Relaxed structures from a DFT study of C on Ge's site at the perfect screw dislocation in Ge (Fd-3m)

They can include metastable forms and reference structures, such as a clean host or a free molecule. Learned potentials proposed many of the starting structures, and made any amorphous part.

The defect in the dipole's cell (CGe575), relaxed in r2SCAN:
576
Lattice="21.2816 -19.7002 2.0054 20.7081 19.7002 -2.014 0 0 16.0607" pbc="T T T"
Ge 30.176 10.239 -1.009
Ge 27.839 9.475 -0.777
Ge 13.867 6.912 -0.661
Ge 13.869 9.373 -0.727
Ge 25.524 6.193 -0.563
Ge 16.18 10.233 -0.591
Ge 23.174 10.289 -0.566
Ge 16.17 12.702 -0.563
Ge 25.485 13.59 -0.607
Ge 18.552 6.147 -0.486
Ge 20.868 6.987 -0.477
Ge 20.855 9.448 -0.521
Ge 23.163 12.751 -0.513
Ge 18.493 13.519 -0.475
Ge 18.587 3.687 -0.34
Ge 18.463 15.977 -0.338
Ge 20.771 16.827 -0.314
Ge 20.679 19.282 -0.068
Ge 16.45 0.381 -0.031
Ge 40.762 0.405 -0.019
Ge 14.191 -0.475 0.051
Ge 5.832 0.47 0.088
Ge 30.082 0.543 0.254
Ge 25.754 -3.665 0.414
Ge 14.117 -2.94 0.374
Ge 5.713 2.92 0.374
Ge 36.069 3.621 0.388
Ge 33.754 2.759 0.505
Ge 28.072 -2.821 0.564
Ge 8.047 3.671 0.63
Ge 11.828 -6.301 0.745
Ge 11.837 -3.879 0.667
Ge 8.046 6.151 0.732
Ge 30.462 -6.967 0.873
Ge 31.36 6.931 0.854
Ge 31.364 9.402 0.936
Ge 10.36 9.423 1.011
Ge 9.475 -6.997 1.081
Ge 10.36 6.955 1.091
Ge 32.772 -6.152 1.225
Ge 29.001 6.269 1.208
Ge 12.694 10.203 1.234
Ge 32.769 -3.668 1.324
Ge 28.992 3.85 1.284
Ge 26.678 10.286 1.283
Ge 26.674 12.755 1.346
Ge 7.061 -2.778 1.44
Ge 12.754 2.801 1.405
Ge 15.05 6.113 1.397
Ge 17.353 9.426 1.44
Ge 24.35 9.472 1.422
Ge 15.006 13.499 1.449
Ge 22.043 6.17 1.537
Ge 17.367 6.96 1.492
Ge 24.359 7.012 1.456
Ge 19.675 10.253 1.484
Ge 19.659 12.712 1.529
Ge 21.975 13.552 1.519
Ge 4.745 -3.642 1.564
Ge 35.101 -2.921 1.59
Ge 26.712 2.918 1.585
Ge 15.073 3.649 1.551
Ge 10.753 -0.569 1.676
Ge 19.763 2.859 1.703
Ge 22.069 3.709 1.678
Ge 21.937 16.01 1.665
Ge 34.996 -0.477 1.865
Ge 26.643 0.456 1.916
Ge 17.547 -0.454 2.037
Ge 24.384 -0.397 1.997
Ge 2.264 0.438 1.982
Ge 12.972 0.371 1.965
Ge 19.849 0.404 1.983
Ge 37.303 0.38 1.988
Ge 6.965 -0.343 2.119
Ge 20.034 -16.841 2.271
Ge 22.341 -15.987 2.295
Ge 22.239 -3.698 2.305
Ge 17.598 -2.912 2.279
Ge 37.253 2.827 2.348
Ge 22.317 -13.528 2.431
Ge 19.955 -7.002 2.439
Ge 15.29 -3.76 2.382
Ge 24.545 -2.844 2.35
Ge 4.54 3.738 2.387
Ge 17.655 -12.767 2.473
Ge 24.633 -12.687 2.509
Ge 17.647 -10.307 2.526
Ge 24.633 -10.225 2.544
Ge 19.965 -9.462 2.483
Ge 15.302 -6.219 2.521
Ge 22.27 -6.156 2.45
Ge 15.336 -13.614 2.56
Ge 26.955 -6.922 2.623
Ge 10.626 -2.896 2.614
Ge 32.55 3.636 2.648
Ge 12.986 -9.511 2.728
Ge 26.95 -9.38 2.686
Ge 12.989 -7.057 2.737
Ge 29.312 -3.653 2.7
Ge 29.293 -6.126 2.817
Ge 9.2 3.006 2.764
Ge 32.547 6.102 2.797
Ge 30.111 0.587 2.916
Ge 9.098 0.595 3.049
Ge 30.181 10.249 3.007
Ge 33.976 -7.041 3.232
Ge 8.3 -6.137 3.16
Ge 30.201 2.997 3.204
Ge 11.549 6.117 3.171
Ge 8.315 -3.661 3.282
Ge 11.552 3.644 3.315
Ge 27.848 7.014 3.281
Ge 13.863 9.405 3.296
Ge 27.847 9.474 3.268
Ge 31.621 -2.888 3.365
Ge 13.872 6.938 3.362
Ge 16.183 10.234 3.439
Ge 23.171 10.279 3.445
Ge 25.482 13.576 3.394
Ge 18.545 6.138 3.522
Ge 25.525 6.2 3.46
Ge 20.863 6.979 3.533
Ge 20.852 9.44 3.488
Ge 16.168 12.7 3.479
Ge 23.161 12.739 3.496
Ge 18.489 13.525 3.55
Ge 36.273 -3.743 3.599
Ge 3.535 -2.836 3.633
Ge 16.266 2.82 3.618
Ge 25.544 3.742 3.588
Ge 38.581 -2.907 3.699
Ge 23.24 2.894 3.708
Ge 18.577 3.676 3.669
Ge 18.458 15.984 3.692
Ge 20.764 16.831 3.713
Ge 38.521 -0.452 3.947
Ge 27.982 -0.342 3.866
Ge 3.354 -0.393 3.985
Ge 21.012 -0.419 4.025
Ge 16.316 0.372 3.991
Ge 23.296 0.44 3.994
Ge 33.969 0.367 4.04
Ge 40.822 0.404 3.996
Ge 20.663 19.283 4.005
Ge 13.995 -0.491 4.099
Ge 5.621 0.455 4.069
Ge 23.516 -16.809 4.275
Ge 18.859 -16.026 4.314
Ge 18.768 -3.731 4.305
Ge 21.074 -2.875 4.282
Ge 31.752 -0.565 4.313
Ge 21.149 -12.72 4.45
Ge 18.792 -6.19 4.441
Ge 25.746 -3.64 4.426
Ge 14.115 -2.941 4.387
Ge 5.71 2.92 4.391
Ge 36.068 3.645 4.423
Ge 18.833 -13.567 4.459
Ge 25.805 -13.504 4.52
Ge 21.141 -10.259 4.493
Ge 23.46 -9.416 4.536
Ge 16.477 -7.032 4.517
Ge 23.454 -6.954 4.484
Ge 28.061 -2.776 4.546
Ge 14.167 -12.793 4.618
Ge 16.48 -9.491 4.55
Ge 25.774 -6.108 4.583
Ge 11.781 -3.694 4.642
Ge 33.751 2.797 4.56
Ge 28.127 -12.687 4.695
Ge 14.166 -10.337 4.688
Ge 28.128 -10.229 4.71
Ge 11.784 -6.175 4.745
Ge 7.99 3.858 4.685
Ge 8 6.28 4.764
Ge 30.465 -6.984 4.895
Ge 31.36 6.946 4.876
Ge 30.457 -9.445 4.966
Ge 10.364 9.433 5.028
Ge 31.359 9.411 4.957
Ge 9.47 -6.981 5.104
Ge 10.355 6.97 5.1
Ge 32.82 -6.293 5.23
Ge 29.046 6.146 5.238
Ge 32.829 -3.874 5.311
Ge 29.047 3.666 5.338
Ge 12.694 10.214 5.281
Ge 26.662 10.311 5.296
Ge 7.073 -2.824 5.421
Ge 15.05 6.093 5.41
Ge 24.345 9.471 5.439
Ge 26.658 12.767 5.365
Ge 12.765 2.76 5.452
Ge 17.369 6.942 5.508
Ge 24.352 7.011 5.474
Ge 17.361 9.405 5.455
Ge 19.681 10.246 5.498
Ge 19.67 12.707 5.541
Ge 15.002 13.522 5.492
Ge 21.988 13.551 5.53
Ge 4.751 -3.663 5.563
Ge 35.104 -2.932 5.619
Ge 26.714 2.922 5.603
Ge 15.081 3.625 5.57
Ge 22.035 6.173 5.552
Ge 9.067 0.548 5.689
Ge 19.756 2.863 5.714
Ge 22.064 3.715 5.69
Ge 21.956 16.012 5.675
Ge 26.846 0.476 5.897
Ge 17.545 -0.455 6.006
Ge 35.165 -0.479 5.999
Ge 6.85 -0.393 5.979
Ge 24.527 -0.387 6.008
Ge 19.831 0.407 5.977
Ge 37.423 0.376 6.023
Ge 12.855 0.323 6.128
Ge 2.265 0.436 6.065
Ge 20.041 -16.842 6.282
Ge 22.348 -15.994 6.306
Ge 22.253 -3.686 6.326
Ge 17.591 -2.91 6.286
Ge 22.326 -13.534 6.445
Ge 15.285 -3.761 6.402
Ge 24.567 -2.833 6.38
Ge 37.274 2.822 6.359
Ge 4.539 3.74 6.4
Ge 17.659 -12.755 6.492
Ge 24.641 -12.691 6.525
Ge 17.653 -10.295 6.544
Ge 19.971 -9.452 6.502
Ge 19.963 -6.993 6.459
Ge 15.303 -6.22 6.529
Ge 22.28 -6.146 6.469
Ge 15.342 -13.596 6.59
Ge 24.633 -10.231 6.559
Ge 26.952 -6.948 6.63
Ge 9.2 2.872 6.63
Ge 12.981 -9.502 6.716
Ge 26.959 -9.415 6.694
Ge 12.981 -7.041 6.704
Ge 29.273 -3.657 6.684
Ge 32.511 3.636 6.687
Ge 29.274 -6.128 6.824
Ge 10.628 -3.026 6.776
Ge 32.53 6.106 6.822
Ge 31.726 -0.61 6.961
Ge 30.182 10.229 7.033
Ge 10.724 -0.616 7.061
Ge 8.283 -6.142 7.188
Ge 31.624 -3.021 7.234
Ge 11.529 6.109 7.177
Ge 27.84 7.027 7.247
Ge 33.978 -7.029 7.3
Ge 8.278 -3.668 7.331
Ge 11.512 3.635 7.298
Ge 13.872 9.364 7.305
Ge 27.84 9.476 7.254
Ge 30.204 2.877 7.368
Ge 13.867 6.905 7.371
Ge 16.187 10.211 7.446
Ge 25.488 13.588 7.423
Ge 18.553 6.143 7.543
Ge 25.527 6.193 7.47
Ge 20.857 9.445 7.508
Ge 23.176 10.287 7.463
Ge 16.185 12.673 7.481
Ge 23.165 12.749 7.515
Ge 3.563 -2.842 7.638
Ge 16.283 2.827 7.645
Ge 25.542 3.736 7.612
Ge 20.869 6.985 7.553
Ge 18.5 13.513 7.56
Ge 36.252 -3.705 7.652
Ge 38.569 -2.902 7.733
Ge 23.234 2.894 7.717
Ge 18.588 3.684 7.689
Ge 18.472 15.971 7.7
Ge 20.779 16.824 7.72
Ge 38.465 -0.455 8.043
Ge 3.514 -0.393 8.007
Ge 21.001 -0.417 8.019
Ge 27.866 -0.377 8.038
Ge 33.827 0.31 8.008
Ge 16.45 0.38 7.999
Ge 23.31 0.438 7.971
Ge 20.712 19.279 7.976
Ge 14.191 -0.476 8.08
Ge 40.767 0.404 8.059
Ge 5.833 0.47 8.115
Ge 23.512 -16.805 8.301
Ge 18.87 -16.02 8.327
Ge 18.761 -3.724 8.316
Ge 21.069 -2.872 8.294
Ge 30.084 0.559 8.321
Ge 25.764 -3.656 8.448
Ge 14.117 -2.941 8.405
Ge 5.714 2.919 8.403
Ge 36.073 3.62 8.429
Ge 18.842 -13.563 8.471
Ge 25.809 -13.501 8.545
Ge 21.155 -12.718 8.461
Ge 21.146 -10.26 8.507
Ge 16.469 -7.03 8.535
Ge 23.457 -6.956 8.501
Ge 18.784 -6.185 8.455
Ge 33.754 2.759 8.533
Ge 14.152 -12.779 8.639
Ge 16.475 -9.49 8.567
Ge 23.463 -9.416 8.551
Ge 25.778 -6.118 8.596
Ge 28.083 -2.802 8.597
Ge 14.149 -10.311 8.704
Ge 11.837 -3.881 8.698
Ge 8.047 3.67 8.659
Ge 28.122 -12.663 8.763
Ge 28.127 -10.208 8.756
Ge 11.828 -6.302 8.777
Ge 8.046 6.151 8.762
Ge 30.466 -6.963 8.903
Ge 31.37 6.921 8.926
Ge 30.463 -9.432 8.984
Ge 10.36 9.422 9.041
Ge 31.37 9.396 8.991
Ge 9.478 -7.004 9.118
Ge 10.36 6.954 9.121
Ge 29.001 6.278 9.243
Ge 32.783 -6.17 9.257
Ge 28.991 3.862 9.312
Ge 12.697 10.195 9.266
Ge 26.678 10.287 9.315
Ge 32.787 -3.694 9.359
Ge 12.754 2.799 9.435
Ge 15.051 6.11 9.429
Ge 26.675 12.755 9.377
Ge 7.064 -2.78 9.469
Ge 17.37 6.949 9.524
Ge 24.358 7.013 9.487
Ge 17.36 9.41 9.474
Ge 24.35 9.472 9.453
Ge 19.678 10.247 9.515
Ge 15.012 13.486 9.476
Ge 21.981 13.548 9.549
Ge 4.748 -3.643 9.593
Ge 26.718 2.922 9.623
Ge 15.072 3.647 9.581
Ge 22.042 6.17 9.568
Ge 19.667 12.706 9.561
Ge 35.073 -2.845 9.688
Ge 10.754 -0.57 9.704
Ge 19.762 2.86 9.734
Ge 22.069 3.71 9.709
Ge 21.947 16.005 9.695
Ge 24.418 -0.389 10.046
Ge 2.287 0.44 10.017
Ge 12.971 0.369 9.995
Ge 19.848 0.405 10.015
Ge 26.69 0.462 9.978
Ge 17.545 -0.453 10.068
Ge 6.971 -0.344 10.146
Ge 37.228 0.381 10.084
Ge 34.83 -0.365 10.245
Ge 20.04 -16.839 10.301
Ge 22.347 -15.983 10.325
Ge 22.245 -3.693 10.338
Ge 17.597 -2.911 10.31
Ge 15.289 -3.759 10.415
Ge 24.554 -2.839 10.385
Ge 37.275 2.824 10.378
Ge 4.544 3.741 10.417
Ge 22.321 -13.523 10.463
Ge 17.658 -12.766 10.503
Ge 24.638 -12.679 10.541
Ge 19.967 -9.46 10.514
Ge 19.958 -6.999 10.47
Ge 22.274 -6.152 10.482
Ge 15.34 -13.613 10.592
Ge 17.649 -10.305 10.557
Ge 24.641 -10.215 10.575
Ge 15.302 -6.217 10.554
Ge 10.626 -2.897 10.644
Ge 26.96 -9.364 10.716
Ge 26.974 -6.898 10.652
Ge 29.357 -3.596 10.736
Ge 32.57 3.545 10.692
Ge 12.988 -9.508 10.765
Ge 12.989 -7.055 10.772
Ge 29.319 -6.088 10.846
Ge 9.2 3.006 10.794
Ge 32.574 6.04 10.858
Ge 30.221 0.598 10.956
Ge 30.179 10.252 11.045
Ge 9.101 0.595 11.078
Ge 8.301 -6.137 11.193
Ge 30.195 3.006 11.232
Ge 11.549 6.116 11.2
Ge 33.982 -7.052 11.264
Ge 8.315 -3.661 11.313
Ge 11.553 3.644 11.345
Ge 27.845 7.016 11.315
Ge 13.863 9.403 11.329
Ge 27.845 9.476 11.302
Ge 31.697 -2.809 11.376
Ge 13.872 6.936 11.394
Ge 25.483 13.576 11.426
Ge 25.522 6.202 11.492
Ge 20.853 9.439 11.52
Ge 16.186 10.224 11.466
Ge 23.172 10.279 11.477
Ge 16.176 12.685 11.499
Ge 23.163 12.739 11.528
Ge 36.276 -3.757 11.622
Ge 16.264 2.82 11.649
Ge 25.544 3.745 11.622
Ge 18.545 6.136 11.556
Ge 20.863 6.979 11.564
Ge 18.493 13.521 11.575
Ge 38.582 -2.906 11.728
Ge 3.543 -2.838 11.663
Ge 23.239 2.895 11.74
Ge 18.576 3.675 11.701
Ge 18.465 15.981 11.714
Ge 20.771 16.828 11.739
Ge 28.069 -0.342 11.923
Ge 3.373 -0.393 12.016
Ge 38.541 -0.447 11.972
Ge 16.312 0.372 12.02
Ge 23.297 0.441 12.027
Ge 40.84 0.405 12.022
Ge 20.687 19.282 12.022
Ge 13.992 -0.491 12.13
Ge 21.012 -0.419 12.055
C 33.955 0.347 12.099
Ge 5.634 0.457 12.098
Ge 23.522 -16.807 12.305
Ge 18.874 -16.024 12.341
Ge 18.767 -3.733 12.335
Ge 21.073 -2.876 12.312
Ge 32.061 -0.428 12.284
Ge 14.114 -2.94 12.419
Ge 5.712 2.922 12.421
Ge 36.046 3.554 12.434
Ge 18.832 -13.568 12.49
Ge 21.149 -12.719 12.482
Ge 21.142 -10.259 12.524
Ge 16.476 -7.036 12.549
Ge 23.459 -6.951 12.514
Ge 18.79 -6.192 12.471
Ge 25.758 -3.636 12.456
Ge 33.803 2.432 12.473
Ge 25.808 -13.501 12.55
Ge 14.168 -12.803 12.648
Ge 16.478 -9.498 12.582
Ge 23.462 -9.414 12.567
Ge 25.781 -6.103 12.613
Ge 28.08 -2.776 12.588
Ge 28.129 -12.684 12.725
Ge 14.164 -10.344 12.723
Ge 28.131 -10.225 12.739
Ge 11.78 -3.692 12.674
Ge 7.992 3.861 12.715
Ge 11.783 -6.173 12.778
Ge 8.002 6.282 12.793
Ge 30.468 -6.978 12.921
Ge 31.364 6.928 12.905
Ge 30.459 -9.441 12.994
Ge 31.361 9.4 12.987
Ge 9.469 -6.978 13.139
Ge 10.357 6.973 13.129
Ge 10.365 9.436 13.056
Ge 32.817 -6.287 13.25
Ge 32.828 -3.866 13.317
Ge 29.044 6.143 13.267
Ge 12.692 10.224 13.309
Ge 26.659 10.313 13.328
Ge 29.049 3.666 13.373
Ge 15.05 6.095 13.442
Ge 26.657 12.769 13.397
Ge 7.073 -2.82 13.451
Ge 12.765 2.761 13.483
Ge 17.368 6.944 13.54
Ge 24.348 7.013 13.505
Ge 17.36 9.408 13.487
Ge 24.343 9.473 13.47
Ge 19.68 10.247 13.529
Ge 14.995 13.535 13.481
Ge 4.753 -3.663 13.595
Ge 35.077 -2.871 13.58
Ge 26.715 2.919 13.633
Ge 15.081 3.626 13.601
Ge 22.033 6.175 13.583
Ge 19.669 12.709 13.571
Ge 21.987 13.552 13.561
Ge 35.033 -0.361 13.702
Ge 9.069 0.55 13.721
Ge 19.754 2.863 13.745
Ge 22.06 3.716 13.72
Ge 21.955 16.012 13.705
Ge 26.861 0.47 13.924
Ge 17.539 -0.456 14.033
Ge 6.853 -0.39 14.012
Ge 24.532 -0.389 14.032
Ge 19.823 0.406 14.003
Ge 37.359 0.386 13.978
Ge 2.282 0.436 14.089
Ge 12.855 0.325 14.159
Ge 20.05 -16.842 14.311
Ge 22.354 -15.992 14.337
Ge 17.589 -2.912 14.315
Ge 15.284 -3.763 14.432
Ge 22.251 -3.691 14.354
Ge 24.566 -2.836 14.406
Ge 37.282 2.82 14.381
Ge 4.541 3.74 14.431
Ge 22.328 -13.533 14.476
Ge 17.632 -12.796 14.523
Ge 19.958 -9.469 14.532
Ge 19.956 -7.005 14.489
Ge 22.275 -6.153 14.498
Ge 15.302 -13.66 14.617
Ge 24.643 -12.689 14.555
Ge 17.636 -10.324 14.574
Ge 24.635 -10.23 14.589
Ge 15.301 -6.222 14.559
Ge 12.979 -9.505 14.747
Ge 26.961 -9.413 14.724
Ge 12.98 -7.044 14.734
Ge 26.955 -6.946 14.661
Ge 29.282 -3.657 14.718
Ge 9.201 2.875 14.661
Ge 32.527 3.524 14.655
Ge 10.627 -3.023 14.808
Ge 32.53 6.033 14.823
Ge 29.28 -6.128 14.856
Ge 31.775 -0.583 14.94
Ge 10.725 -0.613 15.093
Ge 8.28 -6.133 15.218
Ge 31.632 -2.996 15.237
Ge 11.529 6.113 15.207
Ge 33.968 -7.015 15.325
Ge 11.513 3.638 15.328
Ge 27.838 7.024 15.276
Ge 8.276 -3.662 15.362
Ge 30.209 2.865 15.398
Ge 36.249 -3.691 15.606
Ge 25.539 3.736 15.637
Ge 38.569 -2.9 15.744
Ge 3.562 -2.841 15.668
Ge 16.283 2.828 15.675
Ge 23.231 2.893 15.744
Ge 33.881 0.347 15.862
Ge 38.459 -0.451 15.996
Ge 3.511 -0.393 16.041
Ge 20.99 -0.421 16.04
Ge 23.294 0.435 15.986
Ge 27.861 -0.395 16.063
Ge 23.514 -16.805 16.332
Ge 18.758 -3.729 16.345
Ge 21.065 -2.876 16.321
Ge 18.875 -16.021 16.354
Ge 18.837 -13.567 16.501
Ge 21.151 -12.721 16.489
Ge 21.142 -10.264 16.536
Ge 23.452 -6.962 16.53
Ge 18.78 -6.191 16.484
Ge 25.81 -13.501 16.575
Ge 16.468 -9.503 16.596
Ge 23.459 -9.421 16.58
Ge 16.465 -7.04 16.563
Ge 25.772 -6.126 16.625
Ge 14.138 -12.806 16.663
Ge 14.142 -10.33 16.729
Ge 28.123 -12.664 16.792
Ge 28.127 -10.209 16.786
Ge 30.463 -9.435 17.013
